Relaxed structures from a DFT study of C on O's site in HfO2 (Pca21); at a 4-fold site of O

They can include metastable forms, forms that only their symmetry keeps from distorting, and reference structures, such as a clean host or a free molecule. Many lattices were held, and may come from another functional. Learned potentials proposed many of the starting structures, and made any amorphous part.

A supercell with the defect (1 C, 32 Hf and 63 O atoms, charge +3, net moment 1 μB), relaxed in r2SCAN:
96
Lattice="10.4922 0 0 0 5.0301 10.1176 5.2461 -10.0602 0" pbc="T T T"
Hf 8.042 -6.211 0.022
Hf 5.415 -3.854 0.035
O 11.824 -5.285 1.197
O 6.622 -0.202 1.237
O 9.248 0.199 1.243
O 6.638 -5.237 1.279
O 9.247 -4.832 1.28
O 1.385 -0.208 1.275
O 4.009 0.224 1.25
O 4.005 -4.85 1.379
O 5.958 -7.937 1.808
O 11.194 -7.909 1.818
O 8.575 -7.195 1.839
O 13.825 -7.212 1.812
O 5.941 -2.857 1.824
O 11.153 -2.868 1.818
O 3.323 -2.135 1.782
O 8.552 -2.145 1.841
Hf 12.851 -3.853 2.299
Hf 5.092 -1.128 2.435
Hf 5.137 -6.291 2.472
Hf 10.317 -6.212 2.531
Hf 7.683 -3.846 2.545
Hf 10.303 -1.143 2.519
Hf 2.464 1.15 2.518
Hf 7.691 1.152 2.497
O 6.379 -5.189 3.802
O 11.835 -5.169 3.763
O 9.087 -4.847 3.807
O 6.453 -0.252 3.783
O 1.227 -0.188 3.825
O 3.866 0.171 3.81
O 9.112 0.231 3.788
C 3.552 -3.366 4.141
O 7.135 -7.869 4.32
O 14.972 -7.009 4.332
O 4.43 -2.29 4.284
O 9.883 -2.167 4.349
O 7.175 2.099 4.338
O 9.82 -7.187 4.364
O 7.188 -2.855 4.386
O 12.748 -2.893 4.395
Hf 5.434 1.151 5.049
Hf 8.065 -6.226 5.075
Hf 10.636 -3.905 5.078
Hf 8.077 -1.155 5.058
Hf 10.634 1.246 5.059
Hf 13.188 -6.346 5.213
Hf 5.566 -3.896 5.221
Hf 2.746 -0.955 5.175
O 11.885 -5.193 6.333
O 14.528 -4.91 6.277
O 9.311 -4.831 6.328
O 6.63 -0.223 6.32
O 11.863 -0.084 6.341
O 9.268 0.213 6.319
O 6.717 -5.213 6.36
O 4.014 0.235 6.355
O 11.246 -2.805 6.786
O 3.353 -2.141 6.849
O 5.99 2.192 6.82
O 8.585 -2.158 6.863
O 0.701 2.213 6.863
O 8.562 2.825 6.925
O 3.329 2.882 6.89
O 5.969 -2.869 6.954
Hf 10.335 -6.216 7.61
Hf 15.573 -6.198 7.619
Hf 7.755 -3.833 7.644
Hf 12.955 -3.838 7.578
Hf 5.071 -1.16 7.636
Hf 10.318 -1.165 7.582
Hf 7.67 1.118 7.614
Hf 2.443 1.227 7.667
O 11.73 -5.215 8.839
O 14.343 -4.823 8.827
O 11.699 -0.182 8.829
O 6.483 -5.238 8.857
O 9.118 -4.839 8.856
O 6.463 -0.198 8.874
O 3.839 0.192 8.904
O 9.078 0.184 8.857
O 7.182 -2.886 9.446
O 12.405 -2.859 9.366
O 4.552 -2.166 9.425
O 9.783 -2.168 9.378
O 7.141 2.154 9.412
O 4.532 2.853 9.398
O 9.777 2.872 9.41
O 1.904 2.146 9.473
Hf 5.412 -3.89 10.092
Hf 10.665 -3.846 10.097
Hf 13.279 -1.209 10.114
Hf 10.595 1.142 10.088
Hf 2.789 3.875 10.11
Hf 8.034 3.851 10.102

A supercell with the defect (1 C, 32 Hf and 63 O atoms, charge +3, net moment 1 μB), relaxed in HSE06:
96
Lattice="10.4922 0 0 0 5.0301 10.1176 5.2461 -10.0602 0" pbc="T T T"
Hf 8.04 -6.215 0.031
Hf 13.277 -6.245 0.003
Hf 5.412 -3.848 0.041
Hf 2.786 -1.158 -0.001
O 11.835 -5.275 1.197
O 6.63 -0.193 1.243
O 9.256 0.188 1.248
O 6.645 -5.228 1.281
O 9.257 -4.842 1.284
O 1.395 -0.198 1.28
O 4.019 0.215 1.255
O 4.009 -4.857 1.386
O 5.967 -7.926 1.798
O 11.204 -7.897 1.805
O 8.584 -7.206 1.827
O 13.836 -7.224 1.796
O 11.166 -2.857 1.805
O 5.95 -2.844 1.81
O 8.561 -2.157 1.831
O 3.334 -2.146 1.767
Hf 12.852 -3.851 2.301
Hf 5.095 -1.127 2.439
Hf 5.139 -6.294 2.476
Hf 10.317 -6.214 2.537
Hf 10.303 -1.147 2.527
Hf 2.463 1.153 2.526
Hf 7.691 1.157 2.504
Hf 7.68 -3.843 2.554
O 6.36 -5.176 3.801
O 11.816 -5.152 3.764
O 9.073 -4.859 3.812
O 1.219 -0.179 3.832
O 6.444 -0.24 3.785
O 3.856 0.164 3.813
O 9.103 0.221 3.793
C 3.548 -3.359 4.141
O 7.124 -7.857 4.307
O 14.959 -7.018 4.319
O 4.43 -2.301 4.275
O 9.878 -2.18 4.337
O 7.165 2.114 4.326
O 9.81 -7.198 4.351
O 12.759 -2.881 4.384
O 7.18 -2.846 4.376
Hf 8.066 -6.234 5.085
Hf 10.632 -3.906 5.089
Hf 8.077 -1.16 5.066
Hf 5.437 1.155 5.054
Hf 10.636 1.246 5.067
Hf 13.19 -6.354 5.23
Hf 5.565 -3.895 5.228
Hf 2.749 -0.953 5.185
O 11.9 -5.182 6.336
O 14.544 -4.927 6.282
O 9.325 -4.844 6.333
O 6.644 -0.211 6.323
O 11.877 -0.072 6.345
O 9.281 0.2 6.324
O 6.73 -5.198 6.36
O 4.028 0.223 6.357
O 11.255 -2.795 6.774
O 3.362 -2.15 6.841
O 0.711 2.226 6.849
O 6.004 2.208 6.804
O 5.978 -2.858 6.944
O 8.595 -2.171 6.851
O 8.574 2.808 6.913
O 3.34 2.869 6.879
Hf 10.336 -6.22 7.62
Hf 15.574 -6.203 7.63
Hf 12.954 -3.832 7.586
Hf 5.071 -1.166 7.642
Hf 10.317 -1.171 7.589
Hf 7.669 1.119 7.623
Hf 7.754 -3.827 7.653
Hf 2.442 1.232 7.677
O 11.718 -5.204 8.844
O 14.331 -4.834 8.833
O 11.683 -0.168 8.829
O 6.47 -5.227 8.861
O 9.106 -4.848 8.861
O 6.449 -0.186 8.877
O 3.825 0.182 8.908
O 9.066 0.174 8.864
O 7.17 -2.875 9.436
O 12.392 -2.846 9.353
O 4.541 -2.178 9.412
O 9.772 -2.179 9.366
O 7.128 2.165 9.399
O 4.52 2.841 9.385
O 9.764 2.86 9.399
O 1.89 2.162 9.456
Hf 5.409 -3.887 10.1
Hf 10.662 -3.843 10.103
Hf 10.592 1.143 10.094
Hf 8.032 3.847 10.111

A supercell with the defect (1 C, 32 Hf and 63 O atoms, charge +3, net moment 1 μB), relaxed in PBEsol:
96
Lattice="10.4922 0 0 0 5.0301 10.1176 5.2461 -10.0602 0" pbc="T T T"
Hf 8.043 -6.21 0.021
Hf 5.416 -3.854 0.031
O 11.822 -5.291 1.201
O 6.622 -0.203 1.238
O 9.247 0.201 1.247
O 6.638 -5.236 1.284
O 9.246 -4.831 1.285
O 1.384 -0.209 1.281
O 4.008 0.226 1.253
O 4.005 -4.849 1.375
O 5.958 -7.936 1.806
O 11.194 -7.911 1.816
O 8.575 -7.194 1.837
O 13.826 -7.209 1.811
O 5.941 -2.858 1.821
O 11.152 -2.869 1.815
O 3.324 -2.134 1.786
O 8.553 -2.143 1.838
Hf 12.851 -3.856 2.298
Hf 5.093 -1.126 2.431
Hf 5.135 -6.288 2.471
Hf 10.316 -6.211 2.53
Hf 7.681 -3.846 2.544
Hf 10.302 -1.142 2.518
Hf 2.462 1.149 2.518
Hf 7.69 1.151 2.493
O 6.388 -5.196 3.809
O 11.833 -5.166 3.768
O 9.088 -4.845 3.81
O 6.455 -0.253 3.785
O 1.225 -0.189 3.83
O 3.869 0.171 3.812
O 9.113 0.233 3.793
C 3.554 -3.366 4.142
O 7.137 -7.874 4.321
O 14.975 -7.006 4.334
O 4.429 -2.292 4.277
O 9.882 -2.166 4.348
O 7.176 2.099 4.333
O 9.819 -7.185 4.363
O 7.186 -2.856 4.382
O 12.756 -2.9 4.403
Hf 5.436 1.151 5.045
Hf 8.063 -6.224 5.071
Hf 10.635 -3.907 5.076
Hf 8.078 -1.156 5.055
Hf 10.635 1.246 5.057
Hf 13.189 -6.346 5.213
Hf 5.565 -3.9 5.219
Hf 2.746 -0.949 5.177
O 11.882 -5.194 6.337
O 14.521 -4.906 6.285
O 9.308 -4.829 6.331
O 6.628 -0.224 6.322
O 11.86 -0.083 6.347
O 9.267 0.214 6.324
O 6.713 -5.218 6.368
O 4.014 0.239 6.358
O 11.247 -2.805 6.783
O 3.354 -2.139 6.843
O 5.992 2.192 6.815
O 8.585 -2.158 6.86
O 0.7 2.211 6.863
O 8.563 2.827 6.923
O 3.328 2.885 6.889
O 5.97 -2.87 6.952
Hf 10.334 -6.215 7.607
Hf 15.573 -6.196 7.618
Hf 7.753 -3.833 7.642
Hf 12.954 -3.839 7.575
Hf 5.07 -1.159 7.632
Hf 10.316 -1.165 7.58
Hf 7.669 1.115 7.61
Hf 2.441 1.229 7.666
O 11.731 -5.216 8.842
O 14.343 -4.822 8.833
O 11.701 -0.184 8.834
O 6.484 -5.24 8.863
O 9.119 -4.838 8.86
O 6.465 -0.2 8.878
O 3.841 0.193 8.904
O 9.078 0.185 8.862
O 7.181 -2.888 9.446
O 12.405 -2.859 9.363
O 4.55 -2.166 9.421
O 9.782 -2.167 9.375
O 7.141 2.153 9.406
O 4.531 2.854 9.396
O 9.778 2.873 9.408
O 1.905 2.144 9.475
Hf 5.413 -3.89 10.091
Hf 10.667 -3.847 10.094
Hf 13.281 -1.206 10.111
Hf 10.597 1.14 10.087
Hf 2.791 3.875 10.109
Hf 8.036 3.851 10.099

A supercell with the defect (1 C, 32 Hf and 63 O atoms, charge +3, net moment 1 μB), relaxed in RPBE:
96
Lattice="10.4922 0 0 0 5.0301 10.1176 5.2461 -10.0602 0" pbc="T T T"
Hf 8.044 -6.207 0.01
Hf 5.421 -3.857 0.022
O 11.811 -5.303 1.193
O 6.613 -0.214 1.227
O 3.997 0.24 1.242
O 9.236 0.217 1.236
O 6.629 -5.248 1.272
O 9.234 -4.817 1.271
O 1.372 -0.222 1.267
O 4.002 -4.836 1.367
O 5.94 -7.955 1.83
O 11.177 -7.93 1.842
O 13.803 -7.185 1.843
O 5.926 -2.874 1.841
O 11.132 -2.889 1.842
O 3.304 -2.113 1.806
O 8.559 -7.175 1.862
O 8.537 -2.123 1.858
Hf 12.856 -3.855 2.289
Hf 5.092 -1.127 2.424
Hf 5.133 -6.285 2.463
Hf 10.318 -6.21 2.522
Hf 7.685 -3.846 2.532
Hf 10.304 -1.139 2.51
Hf 2.464 1.147 2.51
Hf 7.69 1.149 2.49
O 6.406 -5.209 3.796
O 11.863 -5.187 3.756
O 9.108 -4.83 3.796
O 6.467 -0.269 3.777
O 1.238 -0.203 3.816
O 3.882 0.179 3.803
O 9.128 0.247 3.782
C 3.56 -3.377 4.134
O 7.159 -7.894 4.345
O 4.431 -2.287 4.291
O 9.844 -7.163 4.387
O 14.999 -6.985 4.351
O 7.201 -2.872 4.399
O 12.753 -2.921 4.428
O 9.897 -2.147 4.37
O 7.199 2.077 4.366
Hf 8.078 -1.153 5.047
Hf 5.435 1.149 5.043
Hf 10.633 1.247 5.049
Hf 8.065 -6.219 5.06
Hf 10.638 -3.907 5.063
Hf 13.194 -6.324 5.177
Hf 5.566 -3.908 5.205
Hf 2.744 -0.954 5.165
O 11.863 -5.214 6.323
O 14.502 -4.883 6.268
O 9.29 -4.812 6.318
O 6.613 -0.244 6.311
O 11.844 -0.101 6.335
O 9.252 0.23 6.312
O 3.998 0.251 6.349
O 6.694 -5.241 6.356
O 11.229 -2.826 6.804
O 3.336 -2.122 6.869
O 8.566 -2.139 6.883
O 0.681 2.188 6.888
O 5.959 2.157 6.854
O 3.309 2.902 6.908
O 8.538 2.855 6.934
O 5.948 -2.892 6.965
Hf 10.333 -6.214 7.598
Hf 15.566 -6.194 7.605
Hf 7.751 -3.839 7.631
Hf 12.952 -3.844 7.565
Hf 5.073 -1.159 7.627
Hf 10.316 -1.163 7.573
Hf 7.671 1.12 7.596
Hf 2.442 1.223 7.657
O 6.497 -5.255 8.848
O 11.745 -5.23 8.83
O 9.134 -4.823 8.847
O 14.358 -4.807 8.819
O 11.719 -0.202 8.825
O 9.093 0.199 8.847
O 6.483 -0.215 8.867
O 3.857 0.208 8.894
O 12.425 -2.878 9.385
O 9.802 -2.147 9.399
O 7.164 2.135 9.429
O 4.552 2.875 9.421
O 9.799 2.892 9.426
O 7.2 -2.906 9.463
O 4.572 -2.146 9.451
O 1.928 2.12 9.503
Hf 5.416 -3.893 10.082
Hf 10.669 -3.848 10.087
Hf 13.281 -1.202 10.104
Hf 10.599 1.14 10.079
Hf 2.793 3.877 10.099
Hf 8.037 3.854 10.09
